{"formula": "gas-phase dissociative attachment (e + RuCl(CO) → CO + RuCl⁻)", "xc": "ωB97M-V//ωB97X-D3(BJ)", "remark": "not checked against measurements; a ground state's spin is unsure", "E_th (thermochemical, 0 K) [eV]": 0.30}